r²SCAN on HSE06 geometries run on monoclinic HfO2 (P2_1/c), (Nb(Hf) + F(i)) complex, charge +1, spin 1/2, about C1 symmetry, nucleus: Hf with 7 O at 2.04 to 2.24 Å, 4.23 Å from the atom with the most spin finished: net spin on the atom (in its Voronoi cell) = 0.005 electrons